Compound	Symmetry	System	Theory	Remark	Result
GaInN₂	R3m	-	PET-OMat-S (machine-learned potential)	-	lowest optical-branch frequency at the BZ center (negative for an imaginary mode) 106.9 cm-1
Pb6ZnSe7	R-3m	-	GGA-PBEsol	-	enthalpy of formation -0.50 eV per atom
HfO₄V	I-4m2	initialized in the I-4m2 phase	GGA-PBE	doubtful: it includes the strain energy of another functional's geometry	enthalpy of formation -2.83 eV per atom
InN₄Sc₃	P4/mmm	uniaxial strain ε = +1% along [100]	PET-MAD-S 1.6 (machine-learned potential)	-	average volume per atom 11.7 Å^3/atom